Simulation summary

Crystal; Symmetry; Functional; Formation energy [eV/atom]; expt.
NiSi; P63/mmc; PET-OMat-S (machine-learned potential); -0.4; NiSi (Pnma): formation enthalpy -20.6 kcal/mol (298 K)